Simulation summary

- TiTaAlC (space group P6₃mc): HSE (remark: doubtful: it includes the strain energy of another functional's geometry) formation energy per atom -0.80 eV/atom
- 33R-SiC, +1% (11-20) biaxial strain: r²SCAN theoretical minimum direct band gap 3.483 eV; vs lab value: unstrained SiC (cubic, F-43m): smallest direct gap = 6.0 eV (300 K)